Calculated properties

When 1T-cobalt ditelluride is calculated with LDA, the mean density of states in a window of roughly ±0.2 eV centred on EF is 0.524 states/eV per atom and the mean Fermi velocity ⟨vF⟩ is 5.483 10⁵ m/s.

When the (001) surface plane of W2Mo (space group Fmmm) (t_film = 6.7 Å) is calculated with PW91, the mean density of states in a window of roughly ±0.2 eV centred on EF is 0.931 states/eV per atom.

When TiTaSi2 (space group Immm) is calculated with LDA, the mean density of states in a window of roughly ±0.2 eV centred on EF is 0.484 states/eV per atom and the mean Fermi velocity ⟨vF⟩ is 5.502 10⁵ m/s.

We ran r²SCAN on the (100) surface plane of LuNi2B2C (lutetium nickel borocarbide) (space group I4/mmm) (t_film = 3.4 Å) and found that its mean density of states in a window of roughly ±0.2 eV centred on EF is 0.481 states/eV per atom.

When LiAg3 (space group I4/mmm) is calculated with PBE+D4, the mean density of states in a window of roughly ±0.2 eV centred on EF is 0.278 states/eV per atom and the mean Fermi velocity ⟨vF⟩ is 11.12 10⁵ m/s.

We ran PBE+D3(BJ) on an atomically thin sheet of MnBiInTe4 (space group R3m) (2L) and found that its mean density of states in a window of roughly ±0.2 eV centred on EF is 0.338 states/eV per atom, its degree of spin polarisation around EF is 19.11 % and its max. atomic spin moment ms is 4.094 μ_B.

When Si5C (space group I-4m2) is calculated with GGA-PBEsol, the mean density of states in a window of roughly ±0.2 eV centred on EF is 0.063 states/eV per atom.

We ran r²SCAN on the (11-20) surface plane of FeCo2 (space group P-6m2) (t_film = 6.1 Å) and found that its mean density of states in a window of roughly ±0.2 eV centred on EF is 0.744 states/eV per atom, its degree of spin polarisation around EF is -65.77 % and its max. atomic spin moment ms is 3.067 μ_B.

We ran r²SCAN on HfMo2Si6 (space group C222) and found that its mean density of states in a window of roughly ±0.2 eV centred on EF is 0.226 states/eV per atom.

We ran r2SCAN+rVV10 on the (110) surface plane of CsCl-type ScAg (t_film = 7.3 Å) and found that its mean density of states in a window of roughly ±0.2 eV centred on EF is 1.088 states/eV per atom.

When Hf2ZrCN2 (space group P-3m1) is calculated with r2SCAN+rVV10, the mean density of states in a window of roughly ±0.2 eV centred on EF is 0.263 states/eV per atom.

When the (11-20) surface of Y2C electride (space group R-3m) (7.2 Å film) is calculated with LDA, the mean density of states in a window of roughly ±0.2 eV centred on EF is 0.928 states/eV per atom.

When the (110) surface plane of ScAu2In (space group Fm-3m) (t_film = 9.5 Å) is calculated with r²SCAN, the mean density of states in a window of roughly ±0.2 eV centred on EF is 0.554 states/eV per atom.

We ran GGA-PBEsol on the (11-20) surface of NiTeSe (space group P3m1) (7.5 Å film) and found that its mean density of states in a window of roughly ±0.2 eV centred on EF is 0.644 states/eV per atom.

When the (001) surface of beta-FeB (space group Pnma) (8.0 Å film) is calculated with BLYP, the mean density of states in a window of roughly ±0.2 eV centred on EF is 0.633 states/eV per atom, the degree of spin polarisation around EF is -33.05 % and the max. atomic spin moment ms is 2.134 μ_B.

We ran GGA-PBE on the (010) surface of WIrO4 (space group Cmmm) (13.5 Å film) and found that its mean density of states in a window of roughly ±0.2 eV centred on EF is 0.363 states/eV per atom.

We ran LDA on ordered W0.5Mo0.5Si2 (space group Cmmm) and found that its mean density of states in a window of roughly ±0.2 eV centred on EF is 0.082 states/eV per atom, its G_VRH is 200.0 GPa and its modulus of elasticity (Hill average) is 466.4 GPa.

When LaH3 (lanthanum(III) hydride) (space group Fm-3m) is calculated with LDA (remark: doubtful), the mean density of states in a window of roughly ±0.2 eV centred on EF is 0.040 states/eV per atom.

We ran PBEsol+D3 on the (110) surface plane of fluorite-type Al2Cu (t_film = 6.1 Å) (remark: doubtful) and found that its mean density of states in a window of roughly ±0.2 eV centred on EF is 0.411 states/eV per atom.

When a (111)-oriented slab of Ag (elemental silver) (approximately 7 Å thick, with Fe on the outermost Ag sites) is calculated with GGA-PBE, the mean density of states in a window of roughly ±0.2 eV centred on EF is 1.642 states/eV per atom, the degree of spin polarisation around EF is -78.65 % and the max. atomic spin moment ms is 3.048 μ_B.

When a (111)-oriented slab of Mg3Lu (slab thickness of about 10 Å) is calculated with revPBE, the mean density of states in a window of roughly ±0.2 eV centred on EF is 0.794 states/eV per atom.

We ran GGA-PBE on the (110) surface plane of PdNiSi2 (space group Pmc2_1) (t_film = 8.8 Å) and found that its mean density of states in a window of roughly ±0.2 eV centred on EF is 0.380 states/eV per atom.

When the (110) surface plane of EuZn3 (space group Fm-3m) (t_film = 7.0 Å) is calculated with PW91 (remark: doubtful), the mean density of states in a window of roughly ±0.2 eV centred on EF is 0.971 states/eV per atom and the degree of spin polarisation around EF is 28.25 %.

When the (110) surface plane of Si3C (space group Imm2) (t_film = 9.7 Å) is calculated with GGA-PBEsol, the mean density of states in a window of roughly ±0.2 eV centred on EF is 0.149 states/eV per atom.